1. α-cristobalite SiO2(101) with 4.9 single silanols per nm², band of the umbrella of CH3 bonded to C (mixed with the wag of CH2 bonded to C and O; 3 modes per cell) at the reacting site after the step O-H* + Hf(OEt)4 → O-Hf(OEt)3* + EtOH, 1.6 nm² cell: rev-vdW-DF2 (remark: not checked against measurements; the product may have lower forms) integrated IR absorption intensity per cell, polarised along the surface normal 1.1 km/mol